Simulation summary

β-Al1.25In0.25Ga0.5O3/β-(Al0.75In0.25)2O3 heterojunction on a (−201) β-(Al0.75In0.25)2O3 substrate by a dielectric-dependent hybrid+SOC (remark: this method failed a lab check: barrier for holes) => VBO (β-Al1.25In0.25Ga0.5O3 relative to β-(Al0.75In0.25)2O3) -0.083 eV
potassium niobate/SrZr₀.₅Hf₀.₅O₃ heterojunction on a (001) NdScO₃ substrate by a dielectric-dependent hybrid+SOC => VBO (KNbO₃ relative to SrZr₀.₅Hf₀.₅O₃) 0.540 eV, computed Eg(KNbO₃) 2.856 eV, computed Eg(SrZr₀.₅Hf₀.₅O₃) 6.088 eV
gallium antimonide/ZnMgTe (Zn content 87.5%) heterojunction on a (110) InAs substrate by HSE06+SOC => VBO (GaSb relative to Zn₀.₈₇₅Mg₀.₁₂₅Te) 0.872 eV, computed Eg(GaSb) 0.619 eV, computed Eg(Zn₀.₈₇₅Mg₀.₁₂₅Te) 2.029 eV
LaSc₀.₇₅In₀.₂₅O₃/lead hafnate heterojunction on a (001) NdScO₃ substrate by a dielectric-dependent hybrid+SOC => VBO (LaSc₀.₇₅In₀.₂₅O₃ relative to PbHfO₃) -0.607 eV, computed Eg(LaSc₀.₇₅In₀.₂₅O₃) 6.434 eV, computed Eg(PbHfO₃) 3.099 eV
β-(Al₀.₃₇₅Ga₀.₆₂₅)₂O₃/β-Al₁.₅In₀.₂₅Ga₀.₂₅O₃ heterojunction on a (010) β-Ga₂O₃ substrate by a dielectric-dependent hybrid+SOC (remark: this method failed a lab check: barrier for holes) => VBO (β-(Al0.375Ga0.625)2O3 relative to β-Al1.5In0.25Ga0.25O3) 0.197 eV
Y₀.₅Bi₀.₅Al₀.₂₅In₀.₇₅O₃/potassium niobate heterojunction on a (001) KNbO₃ substrate by a dielectric-dependent hybrid+SOC => VBO (Y₀.₅Bi₀.₅Al₀.₂₅In₀.₇₅O₃ relative to KNbO₃) 0.672 eV, computed Eg(Y₀.₅Bi₀.₅Al₀.₂₅In₀.₇₅O₃) 4.057 eV, computed Eg(KNbO₃) 2.889 eV
LaSc₀.₅In₀.₅O₃/lanthanum scandate heterojunction on a (001) SrSn₀.₇₅Ti₀.₂₅O₃ substrate by a dielectric-dependent hybrid+SOC => VBO (LaSc₀.₅In₀.₅O₃ relative to LaScO₃) 0.085 eV, computed Eg(LaSc₀.₅In₀.₅O₃) 6.511 eV, computed Eg(LaScO₃) 6.188 eV
germanium/Hg₀.₀₆₂₅Zn₀.₇₅Cd₀.₁₈₇₅S₀.₂₅Se₀.₇₅ heterojunction on a (110) Ge substrate by HSE06+SOC => VBO (Ge relative to Hg₀.₀₆₂₅Zn₀.₇₅Cd₀.₁₈₇₅S₀.₂₅Se₀.₇₅) 1.500 eV, computed Eg(Ge) 0.716 eV, computed Eg(Hg₀.₀₆₂₅Zn₀.₇₅Cd₀.₁₈₇₅S₀.₂₅Se₀.₇₅) 2.007 eV
β-AlGaO3/β-(Al0.125Ga0.875)2O3 heterojunction on a (010) β-(Al0.125Ga0.875)2O3 substrate by a dielectric-dependent hybrid+SOC (remark: this method failed a lab check: barrier for holes) => VBO (β-AlGaO3 relative to β-(Al0.125Ga0.875)2O3) -0.044 eV
strontium titanate/SrZr₀.₂₅Ge₀.₇₅O₃ heterojunction on a (001) Sr₀.₅Pb₀.₅TiO₃ substrate by a dielectric-dependent hybrid+SOC => VBO (SrTiO₃ relative to SrZr₀.₂₅Ge₀.₇₅O₃) 0.255 eV, computed Eg(SrTiO₃) 3.439 eV, computed Eg(SrZr₀.₂₅Ge₀.₇₅O₃) 4.642 eV
potassium tantalate/Ba₀.₅Sr₀.₅Hf₀.₅Sn₀.₅O₃ heterojunction on a (001) SrHfO₃ substrate by a dielectric-dependent hybrid+SOC => VBO (KTaO₃ relative to Ba₀.₅Sr₀.₅Hf₀.₅Sn₀.₅O₃) 0.539 eV, computed Eg(KTaO₃) 3.568 eV, computed Eg(Ba₀.₅Sr₀.₅Hf₀.₅Sn₀.₅O₃) 6.703 eV
β-(In0.25Ga0.75)2O3/β-Al0.5In0.25Ga1.25O3 heterojunction on a (010) β-(In0.25Ga0.75)2O3 substrate by a dielectric-dependent hybrid+SOC (remark: this method failed a lab check: barrier for holes) => VBO (β-(In0.25Ga0.75)2O3 relative to β-Al0.5In0.25Ga1.25O3) -0.058 eV